Within PBEsol, In₂HgTe₂ (indium mercury telluride) (P2₁/m) is found to have a softest optical mode frequency at q = 0 (negative if unstable) of 20.34 cm⁻¹. Bi2Te3-type In₂Te₃ (R3̄m) (uniaxially strained by +2.4% along [0001], zero transverse strain) was studied in HSE06+D3(BJ) (remark: without LO-TO splitting), where its highest Γ-point phonon frequency equals 160 cm⁻¹. Within PBEsol, TiSi₄C₅ (I4̄m2) is found to have an E_form of -0.17 eV atom⁻¹. Bi₃O₄Br (P4/mmm) was studied in PBEsol (remark: doubtful), where its harmonic average of the effective mass of holes over crystal directions equals 2.943 mₑ.